Computed values

| crystal | symmetry | system | functional | remark | result |
|---|---|---|---|---|---|
| (001) NbK2Cl2Br4 surface | C2/m | thickness t = 11.8 Å | DFT-r2SCAN | - | mean distance to the closest neighbouring atom 2.670 Å; extent of the slab's atomic coordinates along the surface normal 9.082 Å; shortest interatomic distance d_min 2.389 Å |
| Ru4Ni | Immm | (001) surface, 6.5 Å film | DFT-r2SCAN | - | mean distance to the closest neighbouring atom 2.477 Å; extent of the slab's atomic coordinates along the surface normal 4.872 Å; shortest interatomic distance d_min 2.436 Å |
| (11-20) AgAuMgSr surface | R3m | thickness t = 9.4 Å | DFT-r2SCAN | - | mean distance to the closest neighbouring atom 2.852 Å; extent of the slab's atomic coordinates along the surface normal 7.027 Å; shortest interatomic distance d_min 2.666 Å |
| PbMg2S3 | - | (11-20) surface slab, thickness: approx. 8 Å, indexing: ordered cell, substitution: Sn for outermost Pb | DFT-PBEsol | - | mean distance to the closest neighbouring atom 2.494 Å; vertical distance between the top and bottom atoms 6.076 Å; minimum distance d_min from a substitution site to any atom in the rest of the slab 2.608 Å |
| (11-20) SnIn2SrO6 surface | R-3 | thickness t = 8.3 Å | DFT-HSE06 | - | mean distance to the closest neighbouring atom 2.099 Å; extent of the slab's atomic coordinates along the surface normal 7.271 Å; shortest interatomic distance d_min 1.965 Å |
| (110) GaZnMg surface | C2/m | thickness t = 11.1 Å | DFT-r2SCAN | - | mean distance to the closest neighbouring atom 2.635 Å; extent of the slab's atomic coordinates along the surface normal 10.12 Å; shortest interatomic distance d_min 2.459 Å |
| HfPdAu2 | Pmmn | (001) surface, 15.0 Å film | DFT-r2SCAN | - | mean distance to the closest neighbouring atom 2.819 Å; extent of the slab's atomic coordinates along the surface normal 13.31 Å; shortest interatomic distance d_min 2.775 Å |
| (001) Al3LaO6 surface | C2/c | thickness t = 5.4 Å | DFT-HSE06 | - | mean distance to the closest neighbouring atom 1.765 Å; extent of the slab's atomic coordinates along the surface normal 5.516 Å; shortest interatomic distance d_min 1.687 Å |
| (101) Al5Cu surface | P4/mmm | thickness t = 13.6 Å | DFT-r2SCAN | - | mean distance to the closest neighbouring atom 2.649 Å; extent of the slab's atomic coordinates along the surface normal 12.65 Å; shortest interatomic distance d_min 2.488 Å |
| (110) PdIrNb2 surface | P4/mmm | thickness t = 4.0 Å | DFT-r2SCAN | - | mean distance to the closest neighbouring atom 2.616 Å; extent of the slab's atomic coordinates along the surface normal 1.925 Å; shortest interatomic distance d_min 2.614 Å |
| Mg2CuNiGe2 | Ibam | (010) surface, 12.3 Å film | DFT-r2SCAN | - | mean distance to the closest neighbouring atom 2.527 Å; extent of the slab's atomic coordinates along the surface normal 9.845 Å; shortest interatomic distance d_min 2.412 Å |
| (110) L21 GaNi2Ti surface | - | thickness t = 4.1 Å | DFT-r2SCAN | - | mean distance to the closest neighbouring atom 2.396 Å; extent of the slab's atomic coordinates along the surface normal 2.116 Å; shortest interatomic distance d_min 2.368 Å |
| (11-20) MgCa2O3 surface | P-3m1 | thickness t = 8.1 Å | DFT-HSE06 | - | mean distance to the closest neighbouring atom 2.170 Å; extent of the slab's atomic coordinates along the surface normal 6.610 Å; shortest interatomic distance d_min 1.996 Å |
| MgCN2 | - | (11-20) surface slab, roughly 8 Å in thickness, outermost Mg sites occupied by Zn | DFT-PBEsol | - | mean distance to the closest neighbouring atom 1.443 Å; vertical distance between the top and bottom atoms 6.556 Å; minimum distance d_min from a substitution site to any atom in the rest of the slab 1.976 Å |
| (100) Co3Fe2Mn2 surface | Imm2 | thickness t = 6.1 Å | DFT-PBEsol | doubtful | mean distance to the closest neighbouring atom 2.372 Å; extent of the slab's atomic coordinates along the surface normal 5.079 Å; shortest interatomic distance d_min 2.310 Å |
| (100) AuPtW surface | P4/nmm | thickness t = 6.9 Å | DFT-r2SCAN | - | mean distance to the closest neighbouring atom 2.683 Å; extent of the slab's atomic coordinates along the surface normal 5.553 Å; shortest interatomic distance d_min 2.580 Å |